DFT results

According to r2SCAN, ferruccite (NaBF₄) (element: B, hole: whole) has a distance of the first peak above the first inflection of 0.4 eV.
According to r2SCAN, Cu2(NH3)4SO4 in P-421c (element: O, hole: whole) has a distance of the first peak above the first inflection of 1.3 eV.
At the r2SCAN level, Cu1 Li2 O4 P1 in Pmn2₁ (element: O, hole: whole) shows a distance of the first peak above the first inflection of 2.3 eV.